Calculated properties

| compound | system | method | remark | result |
|---|---|---|---|---|
| a-InGaO (In:Ga = 1:1) | O atom (bonded to 1 In and 2 Ga; 2.24 Å from the defect) at an O vacancy (charge +2; the missing O was bonded to 3 In and 1 Ga; nearest metals In at 2.4 Å, In at 2.5 Å, Ga at 2.7 Å, In at 2.7 Å and Ga at 3.2 Å) | LAK on r²SCAN geometries | such values missed their lab check; a learned potential made the glass; the structure isn't a minimum in HSE06 | ¹⁷O quadrupolar coupling constant C_Q 4.45 MHz |
| a-InGaO (In:Ga = 2:1) | O atom (bonded to 3 In and 1 Ga; 2.82 Å from the defect) at an O vacancy holding one H (charge -1; as H on metal; the missing O was bonded to 2 In and 1 Ga; nearest metals In at 1.9 Å, In at 2.0 Å, Ga at 2.8 Å, In at 3.4 Å and In at 3.4 Å) | r2SCAN | such values missed their lab check; a learned potential made the glass; it may ionize in a larger cell; metals trap two of the electrons, and in HSE06 such forms are almost never as stable as charge +1; includes a lasting rearrangement of the glass | ¹⁷O quadrupolar coupling constant C_Q 2.82 MHz; EFG tensor asymmetry 0.14 |
| a-InGaZnO (In:Ga:Zn = 1:3:6) | O atom (bonded to 1 Ga and 2 Zn at 1.80 to 1.94 Å), quenched sample no. 7, free of defects | r²SCAN with semicore states | such values missed their lab check; a learned potential made the glass | ¹⁷O quadrupolar coupling constant C_Q 5.05 MHz |
| amorphous form of InGaZnO4 | O atom (bonded to 2 In and 1 Zn; 2.89 Å from the defect) at an O vacancy with one H 3.5 Å away (charge -1; as H on metal; the missing O was bonded to 3 In and 1 Ga; the metals nearest to the vacant site are In at 1.6 Å, In at 1.8 Å, In at 2.2 Å, Zn at 3.5 Å and Ga at 3.6 Å) | LAK on r²SCAN geometries | such values missed their lab check; a learned potential made the glass; metals trap two of the electrons, and in HSE06 such forms are almost never as stable as charge +1 | ¹⁷O quadrupolar coupling constant C_Q 4.61 MHz |
| a-GaZnO (Ga:Zn = 2:1) | O atom (bonded to 2 Ga and 1 Zn at 1.83 to 1.96 Å) (the higher in coupling of 2 such), quenched sample no. 8, free of defects | LAK on r²SCAN geometries | such values missed their lab check; a learned potential made the glass | ¹⁷O quadrupolar coupling constant C_Q 5.14 MHz |
| a-InGaZnO (In:Ga:Zn = 3:1:1) | O atom (bonded to 3 In and 1 Ga; 2.67 Å from the defect) at an O vacancy holding one H (charge -1; as H on metal; the missing O was bonded to 4 In; nearest metals In at 2.2 Å, In at 2.3 Å, In at 2.5 Å, In at 2.6 Å and Ga at 3.5 Å) | HSE06 on r²SCAN geometries | such values missed their lab check; a learned potential made the glass; it may ionize in a larger cell; metals trap two of the electrons, and in HSE06 such forms are almost never as stable as charge +1; the sign means little, as η is near 1 | ¹⁷O quadrupolar coupling constant C_Q -3.55 MHz |
| amorphous form of In2O3 | O atom (bonded to 3 In; 1.90 Å from the defect) at interstitial H (charge +1; as a hydroxyl; nearest metals In at 2.4 Å, In at 2.7 Å, In at 2.7 Å, In at 2.8 Å and In at 2.8 Å) | LAK on r²SCAN geometries | such values missed their lab check; a learned potential made the glass | ¹⁷O quadrupolar coupling constant C_Q 3.65 MHz |
| a-GaZnO (Ga:Zn = 5:1) | O atom (bonded to 3 Ga and 1 Zn at 1.88 to 2.16 Å), quenched sample no. 4, free of defects | r²SCAN with semicore states | such values missed their lab check; a learned potential made the glass | ¹⁷O quadrupolar coupling constant C_Q 2.35 MHz |
| a-InGaO (In:Ga = 3:1) | O atom (bonded to 3 Ga; 3.11 Å from the defect) at an O vacancy holding one H (charge -1; as H on metal; the missing O was bonded to 3 In and 1 Ga; nearest metals In at 2.1 Å, In at 2.2 Å, Ga at 2.5 Å, In at 2.7 Å and In at 3.6 Å) | r2SCAN | such values missed their lab check; a learned potential made the glass; it may ionize in a larger cell; metals trap two of the electrons, and in HSE06 such forms are almost never as stable as charge +1 | ¹⁷O quadrupolar coupling constant C_Q 5.04 MHz; EFG tensor asymmetry 0.14 |
| amorphous Ga-Zn oxide (Ga:Zn = 1:5) | O atom (bonded to 1 Ga and 2 Zn; 3.63 Å from the defect) at an O vacancy holding one H (charge +1; as H on metal; the missing O was bonded to 1 Ga and 3 Zn; nearest metals Ga at 1.7 Å, Zn at 2.0 Å, Zn at 2.3 Å, Zn at 2.4 Å and Zn at 3.4 Å) | HSE06 on r²SCAN geometries | such values missed their lab check; a learned potential made the glass | ¹⁷O quadrupolar coupling constant C_Q 5.25 MHz |
| amorphous In-Ga-Zn oxide (In:Ga:Zn = 10:1:1) | O atom (bonded to 4 In; to 3 In without the defect; 3.18 Å from the defect) at an O vacancy (charge 0; the missing O was bonded to 2 In and 1 Ga; nearest metals Ga at 1.5 Å, In at 1.6 Å, In at 2.3 Å, In at 3.2 Å and In at 3.5 Å) | r2SCAN | such values missed their lab check; a learned potential made the glass | ¹⁷O quadrupolar coupling constant C_Q 2.18 MHz; EFG tensor asymmetry 0.46 |
| a-InGaZnO (In:Ga:Zn = 3:1:2) | O atom (bonded to 2 In and 2 Zn; 3.37 Å from the defect) at an O vacancy (charge 0; the missing O was bonded to 3 In; nearest metals In at 1.9 Å, In at 1.9 Å, In at 2.3 Å, Zn at 3.5 Å and Zn at 3.5 Å) | r2SCAN | such values missed their lab check; a learned potential made the glass | ¹⁷O quadrupolar coupling constant C_Q -2.04 MHz; EFG tensor asymmetry 0.47 |
| a-InGaO (In:Ga = 1:2) | O atom (bonded to 1 In and 2 Ga; 3.01 Å from the defect) at an O vacancy (charge 0; the missing O was bonded to 1 In and 2 Ga; nearest metals In at 1.7 Å, Ga at 1.8 Å, Ga at 2.8 Å, Ga at 3.1 Å and In at 3.3 Å) | LAK on r²SCAN geometries | such values missed their lab check; a learned potential made the glass; includes a lasting rearrangement of the glass | ¹⁷O quadrupolar coupling constant C_Q 5.40 MHz |
| amorphous form of Ga2O3 | O atom (bonded to 3 Ga at 1.84 to 1.94 Å) (the 2nd highest in coupling of 3 such), quenched sample no. 7, free of defects | LAK on r²SCAN geometries | such values missed their lab check; a learned potential made the glass | ¹⁷O quadrupolar coupling constant C_Q 5.87 MHz |
| a-InZnO (In:Zn = 1:2) | O atom (bonded to 1 In and 3 Zn; 4.00 Å from the defect) at an O vacancy holding two H (charge 0; as two H on metals; the missing O was bonded to 1 In and 3 Zn; nearest metals Zn at 1.9 Å, Zn at 2.0 Å, In at 2.1 Å, Zn at 2.7 Å and Zn at 2.9 Å) | LAK on r²SCAN geometries | such values missed their lab check; a learned potential made the glass | ¹⁷O quadrupolar coupling constant C_Q -4.15 MHz |
| amorphous Ga-Zn oxide (Ga:Zn = 1:1) | O atom (bonded to 2 Ga and 1 Zn; 3.68 Å from the defect) at interstitial H (charge -1; as a hydroxyl; nearest metals Ga at 2.5 Å, Zn at 2.6 Å, Zn at 2.8 Å, Zn at 2.8 Å and Ga at 3.1 Å) | HSE06 on r²SCAN geometries | such values missed their lab check; a learned potential made the glass; metals trap two of the electrons; includes a lasting rearrangement of the glass | ¹⁷O quadrupolar coupling constant C_Q 5.22 MHz |